Computed values

| formula | symmetry | functional | result |
|---|---|---|---|
| Ni14AlGe | P4/mmm | DFT-r2SCAN | orbital-resolved DOS at EF for Ni 3d (eV⁻¹ per Ni atom) 1.19; orbital-resolved DOS at EF for Al 3p (eV⁻¹ per Al atom) 0.18; orbital-resolved DOS at EF for Ge 4s (eV⁻¹ per Ge atom) 0.046; orbital-resolved DOS at EF for Ge 4p (eV⁻¹ per Ge atom) 0.24 |
| Ce3CBi | Pm-3m | DFT-r2SCAN | orbital-resolved DOS at EF for Ce 5d (eV⁻¹ per Ce atom) 0.68; orbital-resolved DOS at EF for Ce 4f (eV⁻¹ per Ce atom) 1.60; orbital-resolved DOS at EF for C 2p (eV⁻¹ per C atom) 0.069; orbital-resolved DOS at EF for Bi 6s (eV⁻¹ per Bi atom) 0.015; orbital-resolved DOS at EF for Bi 6p (eV⁻¹ per Bi atom) 0.15 |
| Ta2CrRh | P4/mmm | DFT-r2SCAN | orbital-resolved DOS at EF for Ta 5d (eV⁻¹ per Ta atom) 0.66; orbital-resolved DOS at EF for Cr 3d (eV⁻¹ per Cr atom) 0.42; orbital-resolved DOS at EF for Rh 4d (eV⁻¹ per Rh atom) 0.79 |
| Ni2CuZn3 | P4/mmm | DFT-r2SCAN | orbital-resolved DOS at EF for Ni 3d (eV⁻¹ per Ni atom) 0.47; orbital-resolved DOS at EF for Cu 3d (eV⁻¹ per Cu atom) 0.077; orbital-resolved DOS at EF for Zn 3d (eV⁻¹ per Zn atom) 0.009 |
| PdPtAuAl | P4mm | DFT-r2SCAN | orbital-resolved DOS at EF for Pd 4d (eV⁻¹ per Pd atom) 0.19; orbital-resolved DOS at EF for Pt 5d (eV⁻¹ per Pt atom) 0.23; orbital-resolved DOS at EF for Au 5d (eV⁻¹ per Au atom) 0.10; orbital-resolved DOS at EF for Al 3p (eV⁻¹ per Al atom) 0.28 |
| Pb2SbAt | R-3m | r2SCAN+rVV10 | orbital-resolved DOS at EF for Pb 6s (eV⁻¹ per Pb atom) 0.00; orbital-resolved DOS at EF for Pb 6p (eV⁻¹ per Pb atom) 0.010; orbital-resolved DOS at EF for Sb 5s (eV⁻¹ per Sb atom) 0.005; orbital-resolved DOS at EF for Sb 5p (eV⁻¹ per Sb atom) 0.001; orbital-resolved DOS at EF for At 6p (eV⁻¹ per At atom) 0.00 |
| CaPd4In6 | P-6m2 | DFT-r2SCAN | orbital-resolved DOS at EF for Ca 3d (eV⁻¹ per Ca atom) 0.30; orbital-resolved DOS at EF for Pd 4d (eV⁻¹ per Pd atom) 0.20; orbital-resolved DOS at EF for In 5s (eV⁻¹ per In atom) 0.082; orbital-resolved DOS at EF for In 5p (eV⁻¹ per In atom) 0.32 |
| La3Rh4Si2 | C2/m | DFT-r2SCAN | orbital-resolved DOS at EF for La 5d (eV⁻¹ per La atom) 0.52; orbital-resolved DOS at EF for La 4f (eV⁻¹ per La atom) 0.061; orbital-resolved DOS at EF for Rh 4d (eV⁻¹ per Rh atom) 0.33; orbital-resolved DOS at EF for Si 3p (eV⁻¹ per Si atom) 0.32 |
| Mg2RhPt | P4/mmm | DFT-r2SCAN | orbital-resolved DOS at EF for Rh 4d (eV⁻¹ per Rh atom) 0.42; orbital-resolved DOS at EF for Pt 5d (eV⁻¹ per Pt atom) 0.24 |
| Nb5Ru6Au | Immm | DFT-r2SCAN | orbital-resolved DOS at EF for Nb 4d (eV⁻¹ per Nb atom) 0.99; orbital-resolved DOS at EF for Ru 4d (eV⁻¹ per Ru atom) 0.70; orbital-resolved DOS at EF for Au 5d (eV⁻¹ per Au atom) 0.13 |
| V5B2As | I4/mcm | DFT-r2SCAN | orbital-resolved DOS at EF for V 3d (eV⁻¹ per V atom) 0.49; orbital-resolved DOS at EF for B 2p (eV⁻¹ per B atom) 0.039; orbital-resolved DOS at EF for As 4s (eV⁻¹ per As atom) 0.003; orbital-resolved DOS at EF for As 4p (eV⁻¹ per As atom) 0.017 |
| La2Ni5Cu12 | R-3m | DFT-r2SCAN | orbital-resolved DOS at EF for La 5d (eV⁻¹ per La atom) 0.53; orbital-resolved DOS at EF for La 4f (eV⁻¹ per La atom) 0.059; orbital-resolved DOS at EF for Ni 3d (eV⁻¹ per Ni atom) 0.65; orbital-resolved DOS at EF for Cu 3d (eV⁻¹ per Cu atom) 0.097 |
| Y3Ag4Ga4 | Immm | DFT-r2SCAN | orbital-resolved DOS at EF for Y 4d (eV⁻¹ per Y atom) 0.80; orbital-resolved DOS at EF for Ag 4d (eV⁻¹ per Ag atom) 0.070; orbital-resolved DOS at EF for Ga 4s (eV⁻¹ per Ga atom) 0.027; orbital-resolved DOS at EF for Ga 4p (eV⁻¹ per Ga atom) 0.40 |
| CaNi2Zn10 | Fmmm | DFT-r2SCAN | orbital-resolved DOS at EF for Ca 3d (eV⁻¹ per Ca atom) 0.71; orbital-resolved DOS at EF for Ni 3d (eV⁻¹ per Ni atom) 0.54; orbital-resolved DOS at EF for Zn 3d (eV⁻¹ per Zn atom) 0.009 |
| BaCa2Ag4 | Immm | DFT-r2SCAN | orbital-resolved DOS at EF for Ba 5d (eV⁻¹ per Ba atom) 0.60; orbital-resolved DOS at EF for Ca 3d (eV⁻¹ per Ca atom) 0.41; orbital-resolved DOS at EF for Ag 4d (eV⁻¹ per Ag atom) 0.024 |
| ThCu5In | Pnma | DFT-r2SCAN | orbital-resolved DOS at EF for Th 6d (eV⁻¹ per Th atom) 0.63; orbital-resolved DOS at EF for Th 5f (eV⁻¹ per Th atom) 0.25; orbital-resolved DOS at EF for Cu 3d (eV⁻¹ per Cu atom) 0.090; orbital-resolved DOS at EF for In 5s (eV⁻¹ per In atom) 0.025; orbital-resolved DOS at EF for In 5p (eV⁻¹ per In atom) 0.54 |
| CaMgSn6 | P4/mmm | DFT-r2SCAN | orbital-resolved DOS at EF for Ca 3d (eV⁻¹ per Ca atom) 0.29; orbital-resolved DOS at EF for Sn 5s (eV⁻¹ per Sn atom) 0.044; orbital-resolved DOS at EF for Sn 5p (eV⁻¹ per Sn atom) 0.31 |
| Y7RuBr12 | R-3 | r2SCAN+rVV10 | orbital-resolved DOS at EF for Y 4d (eV⁻¹ per Y atom) 0.53; orbital-resolved DOS at EF for Ru 4d (eV⁻¹ per Ru atom) 0.075; orbital-resolved DOS at EF for Br 4p (eV⁻¹ per Br atom) 0.024 |
| LaPt2Si2 | P2_1/c | DFT-r2SCAN | orbital-resolved DOS at EF for La 5d (eV⁻¹ per La atom) 0.59; orbital-resolved DOS at EF for La 4f (eV⁻¹ per La atom) 0.072; orbital-resolved DOS at EF for Pt 5d (eV⁻¹ per Pt atom) 0.20; orbital-resolved DOS at EF for Si 3p (eV⁻¹ per Si atom) 0.30 |
| Hf3Cu5 | P4/mmm | DFT-r2SCAN | orbital-resolved DOS at EF for Hf 5d (eV⁻¹ per Hf atom) 0.69; orbital-resolved DOS at EF for Cu 3d (eV⁻¹ per Cu atom) 0.072 |
| La2Cu4Sn3Ge | P-4m2 | DFT-r2SCAN | orbital-resolved DOS at EF for La 5d (eV⁻¹ per La atom) 0.50; orbital-resolved DOS at EF for La 4f (eV⁻¹ per La atom) 0.095; orbital-resolved DOS at EF for Cu 3d (eV⁻¹ per Cu atom) 0.12; orbital-resolved DOS at EF for Sn 5s (eV⁻¹ per Sn atom) 0.032; orbital-resolved DOS at EF for Sn 5p (eV⁻¹ per Sn atom) 0.39; orbital-resolved DOS at EF for Ge 4s (eV⁻¹ per Ge atom) 0.062 |
| YRhZn | P-62m | DFT-r2SCAN | orbital-resolved DOS at EF for Y 4d (eV⁻¹ per Y atom) 0.58; orbital-resolved DOS at EF for Rh 4d (eV⁻¹ per Rh atom) 0.30; orbital-resolved DOS at EF for Zn 3d (eV⁻¹ per Zn atom) 0.008 |
| Y2FeIn3 | P6_3/mmc | DFT-r2SCAN | orbital-resolved DOS at EF for Y 4d (eV⁻¹ per Y atom) 0.88; orbital-resolved DOS at EF for Fe 3d (eV⁻¹ per Fe atom) 0.64; orbital-resolved DOS at EF for In 5s (eV⁻¹ per In atom) 0.040; orbital-resolved DOS at EF for In 5p (eV⁻¹ per In atom) 0.19 |
| Sc3GeC | Pm-3m | DFT-r2SCAN | orbital-resolved DOS at EF for Sc 3d (eV⁻¹ per Sc atom) 0.72; orbital-resolved DOS at EF for Ge 4s (eV⁻¹ per Ge atom) 0.001; orbital-resolved DOS at EF for Ge 4p (eV⁻¹ per Ge atom) 0.009; orbital-resolved DOS at EF for C 2p (eV⁻¹ per C atom) 0.032 |
| YCo2P2 | P-3m1 | DFT-r2SCAN | orbital-resolved DOS at EF for Y 4d (eV⁻¹ per Y atom) 0.37; orbital-resolved DOS at EF for Co 3d (eV⁻¹ per Co atom) 0.97; orbital-resolved DOS at EF for P 3p (eV⁻¹ per P atom) 0.27 |
| La5PdAg2 | Pbam | DFT-r2SCAN | orbital-resolved DOS at EF for La 5d (eV⁻¹ per La atom) 1.29; orbital-resolved DOS at EF for La 4f (eV⁻¹ per La atom) 0.13; orbital-resolved DOS at EF for Pd 4d (eV⁻¹ per Pd atom) 0.20; orbital-resolved DOS at EF for Ag 4d (eV⁻¹ per Ag atom) 0.066 |
| Ti8Au2C3N3 | P-3m1 | DFT-r2SCAN | orbital-resolved DOS at EF for Ti 3d (eV⁻¹ per Ti atom) 0.35; orbital-resolved DOS at EF for Au 5d (eV⁻¹ per Au atom) 0.044; orbital-resolved DOS at EF for C 2p (eV⁻¹ per C atom) 0.041; orbital-resolved DOS at EF for N 2p (eV⁻¹ per N atom) 0.045 |
| GdCo12B6 | R-3m | DFT-r2SCAN | orbital-resolved DOS at EF for Gd 5d (eV⁻¹ per Gd atom) 0.26; orbital-resolved DOS at EF for Gd 4f (eV⁻¹ per Gd atom) 0.026; orbital-resolved DOS at EF for Co 3d (eV⁻¹ per Co atom) 0.73; orbital-resolved DOS at EF for B 2p (eV⁻¹ per B atom) 0.16 |
| Ca5Rh | Pnma | DFT-r2SCAN | orbital-resolved DOS at EF for Ca 3d (eV⁻¹ per Ca atom) 0.47; orbital-resolved DOS at EF for Rh 4d (eV⁻¹ per Rh atom) 0.21 |
| HfNbSn4 | I4/mcm | DFT-r2SCAN | orbital-resolved DOS at EF for Hf 5d (eV⁻¹ per Hf atom) 0.68; orbital-resolved DOS at EF for Nb 4d (eV⁻¹ per Nb atom) 1.16; orbital-resolved DOS at EF for Sn 5s (eV⁻¹ per Sn atom) 0.041; orbital-resolved DOS at EF for Sn 5p (eV⁻¹ per Sn atom) 0.34 |
| TaCo4B2 | Cmmm | DFT-r2SCAN | orbital-resolved DOS at EF for Ta 5d (eV⁻¹ per Ta atom) 0.38; orbital-resolved DOS at EF for Co 3d (eV⁻¹ per Co atom) 0.67; orbital-resolved DOS at EF for B 2p (eV⁻¹ per B atom) 0.12 |
| Co4ZnGa11 | P2/m | DFT-r2SCAN | orbital-resolved DOS at EF for Co 3d (eV⁻¹ per Co atom) 0.75; orbital-resolved DOS at EF for Zn 3d (eV⁻¹ per Zn atom) 0.008; orbital-resolved DOS at EF for Ga 4s (eV⁻¹ per Ga atom) 0.029; orbital-resolved DOS at EF for Ga 4p (eV⁻¹ per Ga atom) 0.20 |